- CuCoMnNi (P4mm): PBE a-axis lattice constant 2.894 angstrom, c 5.460 angstrom, density 8.576 g/cm³, mean nearest-neighbor separation 2.441 angstrom, average bond length from Cu to its 8 closest atoms 2.482 angstrom
- TiTaCN (R3m), Bi_{Ti}, 1 out of 13: r2SCAN a-axis lattice constant 3.105 angstrom, c 15.33 angstrom, mean dopant-site bond length (CN = 6) 2.329 angstrom, ΔV_atom/V_atom 2.600 %
- S (C2): PBE+D3(BJ) (remark: doubtful) a-axis lattice constant 7.497 angstrom, lattice parameter b 4.325 angstrom
- ordered GaAs0.5Sb0.5 (R3m): PBEsol a-axis lattice constant 4.168 angstrom, c 40.82 angstrom, density 5.455 g/cm³, mean nearest-neighbor separation 2.514 angstrom, closest atom–atom distance 2.447 angstrom
- chalcopyrite LiGaTe2 (I-42d), Cd_{Ga}, 1 out of 10: r2SCAN a-axis lattice constant 6.378 angstrom, c 11.90 angstrom, mean dopant-site bond length (CN = 4) 2.814 angstrom, ΔV_atom/V_atom 0.725 %
- WIrO4 (P-42_1m): PBEsol a-axis lattice constant 4.582 angstrom, c 6.312 angstrom
- ordered Li2MgSi0.5Sn0.5 (Cmm2): PBEsol a-axis lattice constant 9.190 angstrom, lattice parameter b 9.191 angstrom, c 6.556 angstrom
- B2 RuTi (Pm-3m), Zn substituting for Ti, 6.25% Zn: r2SCAN a-axis lattice constant 3.065 angstrom, mean dopant-site bond length (CN = 8) 2.690 angstrom, ΔV_atom/V_atom -0.467 %
- Sc5InN6 (C2/m): r2SCAN a-axis lattice constant 10.15 angstrom, lattice parameter b 4.535 angstrom, c 6.420 angstrom, density 5.019 g/cm³, mean nearest-neighbor separation 2.235 angstrom, conventional unit cell angle β 108.5 deg
- WSeTe (P6_3mc), Cl_{Se}, 1 out of 8: PBE+D3(BJ) a-axis lattice constant 3.371 angstrom, c 13.25 angstrom, mean dopant-site bond length (CN = 3) 2.504 angstrom, ΔV_atom/V_atom -0.870 %
- Ga3Te4 (I4_1/amd), Ge_{Ga} (6-fold site), 1 out of 12: PBE a-axis lattice constant 8.404 angstrom, c 11.80 angstrom, mean dopant-site bond length (CN = 6) 2.941 angstrom, ΔV_atom/V_atom 0.459 %
- WVO4 (Cmmm): PBE a-axis lattice constant 6.644 angstrom, lattice parameter b 6.853 angstrom, c 2.862 angstrom, density 7.614 g/cm³, mean nearest-neighbor separation 1.966 angstrom, closest atom–atom distance 1.942 angstrom